Computed values

PET-OMat-S (machine-learned potential) gives Sc4Ni3In in R-3m a stiffness matrix element C44 of 28.24 GPa, a Hill-averaged Poisson ratio of 0.350, an aggregate compressional wave velocity V_P of 4.938 km/s, a transverse elastic wave velocity in the polycrystal of 2.374 km/s and an elastic-constant Debye temperature T_D of 305.9 K.

HSE06 gives the palladium zirconium molybdenum selenide PdZrMoSe6 in P3m1, No. 156 a calculated band gap of 0.0 eV.

HSE06+D3 gives C4H5N3O2 in P1 (-1.5% uniaxial strain along [100]) (remark: doubtful) a conduction-band effective mass of 2.63 m0.

MACE-MPA-0 (machine-learned potential) predicts that In4Al3P4As3 in R3m, No. 160 (under an applied pressure of 0.5 GPa) has an atomic volume of 25 Å3/atom.